When an N atom (in C4H10N; bonded to 2 C, and to Si and Ti of the surface) of reacted Ta(NtBu)(NEt2)3 (split into C12H29N3Ta (on Si and Ti) and C4H10N (on Si and Ti)) on bare TiSi₂ (001) substrate (C54 phase) (adsorbate coverage of 0.64 per nm²) is calculated with r2SCAN on r2SCAN+rVV10 geometries (remark: the thin slab distorts; the surface is metastable, as it has a lower form; other products may be lower), the Bader charge of N (ground state) is -1.47 e, the Bader charge of N (with the core hole, counting its charge) is -1.31 e and the adsorbate's gain of Bader electrons with the core hole (which overstates the charge transfer) is 0.51.

When a surface N atom (bonded to 3 H and Si; donating an H bond to N, donating an H bond to O, donating an H bond to S; level with the adsorbate-free surface's top heavy atom) beside reacted MeSO3H (split into CH3O3S (with no bond to the surface) and H (on N)) on (0001)-oriented β-Si₃N₄ with surface concentrations of 6.0 × 10¹⁴ NH₂/cm² and 6.0 × 10¹⁴ NH/cm² (adsorbate coverage of 0.67 per nm²) is calculated with r2SCAN on r2SCAN+rVV10 geometries (remark: other products may be lower), the Bader charge of N (ground state) is -1.54 e and the Bader charge of N (with the core hole, counting its charge) is -1.42 e.

We ran r2SCAN on r2SCAN+rVV10 geometries on an N atom (bonded to 2 C and Ta; N-C 1.46 Å, N-Ta 2.04 Å; one of 3 alike) of intact adsorbed Ta(NMe2)5 on adsorbate-free (111) surface of CoSi₂ with Si/Co/Si as its top three atomic layers (adsorbate coverage of 0.91 per nm²) (remark: at best metastable, as a reacted form is lower) and found that its Bader charge of N (ground state) is -1.24 e and its range of the initial-state N 1s shifts over the like atoms (highest less lowest) is 0.33 eV.

When an N atom (in C8H25MoN4; bonded to H, 2 C and Mo) of reacted Mo(NMe2)4 (turned into C8H25MoN4 (with H from the slab, on O)) on SiO₂ (amorphous, 4.1 surface OH per nm²) (adsorbate coverage of 0.69 per nm²) is calculated with r2SCAN on r2SCAN+rVV10 geometries (remark: one small patch, and a learned potential made the glass; the surface is metastable, as it has a lower form; other products may be lower), the Bader charge of N (ground state) is -1.17 e, the Bader charge of N (with the core hole, counting its charge) is -1.18 e and the adsorbate's gain of Bader electrons with the core hole (which overstates the charge transfer) is 0.06.

We ran r2SCAN on r2SCAN+rVV10 geometries on a surface N atom (bonded to 5 Ti, and to Hf of the adsorbate; level with the adsorbate-free surface's top heavy atom) beside intact adsorbed Hf(OMe)4 on clean TiN(100) surface (adsorbate coverage of 0.86 per nm²) and found that its Bader charge of N (ground state) is -1.78 e and its Bader charge of N (with the core hole, counting its charge) is -1.48 e.

When V_N in aluminum nitride (charge +1, atom: N with 4 Al at 1.86 to 1.92 Å, 3.1 Å from the defect) is calculated with DFT-r2SCAN (remark: the vacancy's electrons may be shared out unevenly), the Bader charge of N (ground state) is -2.40 e and the change in the Bader charge of N (from the perfect crystal) is 0.00 e.

We ran DFT-r2SCAN on a vacancy of Ga next to interstitial F in wurtzite GaN (space group P63mc) (charge -2, atom: N with 3 Ga at 1.84 Å, 2.6 Å from the defect) and found that its Bader charge of N (ground state) is -1.58 e and its change in the Bader charge of N (from the perfect crystal) is 0.03 e.

We ran DFT-r2SCAN on an N atom (bonded to 6 Ti at 2.09 to 2.12 Å; 4.3 Å into the electrode from the electrode's outer plane) in a stack of TiN(001)/m-HfO₂(010)/TiN(001) (+3.7 O/nm²) (remark: one small model of the interface) and found that its Bader charge of N (ground state) is -1.85 e.

We ran DFT-r2SCAN on the C_S-N_S complex in molybdenite (molybdenum(IV) sulfide) (space group P6₃/mmc) (2H polytype, at the measured lattice, charge -1, atom: N with 1 C at 1.58 Å and 3 Mo at 2.04 Å, part of the defect) and found that its Bader charge of N (ground state) is -1.06 e.

We ran r2SCAN on r2SCAN+rVV10 geometries on an N atom (in C12H30HfN3; bonded to 2 C and Hf; one of 3 alike) of the adsorbed product of the step O-H* + Hf(NEt2)4 → O-Hf(NEt2)3* + HNEt2 on surface-hydroxylated (0001) α-Al₂O₃ (areal density of bridging OH = 15.3 nm⁻²) (adsorbate coverage of 0.73 per nm²) (remark: the product may have lower forms) and found that its Bader charge of N (ground state) is -1.28 e, its Bader charge of N (with the core hole, counting its charge) is -1.19 e, its adsorbate's gain of Bader electrons with the core hole (which overstates the charge transfer) is 0.14 and its range of the initial-state N 1s shifts over the like atoms (highest less lowest) is 0.18 eV.

When an N atom (bonded to 3 C; one of 2 alike) of intact adsorbed 1,3-dimethylimidazol-2-ylidene on H_fcc/Ru(0001) at θ_H = 1 (adsorbate coverage of 0.99 per nm²) is calculated with r2SCAN on r2SCAN+rVV10 geometries (remark: at best metastable, as a reacted form is lower), the Bader charge of N (ground state) is -1.32 e.

We ran r2SCAN on r2SCAN+rVV10 geometries on an N atom (in CH3N; bonded to C, and to 3 Ir of the surface) of the adsorbed product of the step NMe2* → NMe* + CH3* (earlier: NMe2 is adsorbed alone) on clean Ir(111) (adsorbate coverage of 0.98 per nm²) (remark: the product may have lower forms) and found that its Bader charge of N (ground state) is -0.96 e, its Bader charge of N (with the core hole, counting its charge) is -1.03 e and its adsorbate's gain of Bader electrons with the core hole (which overstates the charge transfer) is 0.98.

When an N atom (bonded to 2 C, and to Hf of the surface) of intact adsorbed imidazole on hydroxylated monoclinic HfO2(-111), with 2.3 terminal OH and 2.3 bridging OH per nm² (coverage 0.76 per nm²) is calculated with r2SCAN on r2SCAN+rVV10 geometries, the Bader charge of N (ground state) is -1.36 e, the Bader charge of N (with the core hole, counting its charge) is -1.20 e and the adsorbate's gain of Bader electrons with the core hole (which overstates the charge transfer) is 0.15.

We ran RPBE on N trapped at a vacancy in Co (space group Fm-3m) (ferromagnetic, N next to 5 Co) and found that its Bader charge of N is -1.03 e, its Bader volume of N is 8.7 Å³, its magnetic moment of N is 0.06 μB and its change in total magnetic moment from the perfect crystal is -4.3 μB.

When B on Si's site next to a vacancy of O in Si2N2O (space group Cmc21) (charge -1) is calculated with DFT-r2SCAN (remark: the vacancy's electrons may be shared out unevenly), the Bader charge of N (mean over 3 atoms 1.9 Å from the defect's centre) is -2.28 e, the Bader charge of Si (one atom 2.3 Å from the defect's centre) is 1.66 e, the Bader charge of Si (one atom 2.9 Å from the defect's centre) is 3.12 e, the Bader charge of Si (mean over 3 atoms 3.1 Å from the defect's centre) is 3.12 e, the Bader charge of N (one atom 3.2 Å from the defect's centre) is -2.31 e and the Bader charge of Si (one atom 3.2 Å from the defect's centre) is 3.12 e.

When an N atom (bonded to 3 F, and to Ru of the surface) of intact adsorbed NF3 on clean RuAl(110) surface (adsorbate coverage of 1.00 per nm²) is calculated with r2SCAN on r2SCAN+rVV10 geometries (remark: at best metastable, as a reacted form is lower), the Bader charge of N (ground state) is 0.64 e, the Bader charge of N (with the core hole, counting its charge) is 0.23 e and the adsorbate's gain of Bader electrons with the core hole (which overstates the charge transfer) is 1.08.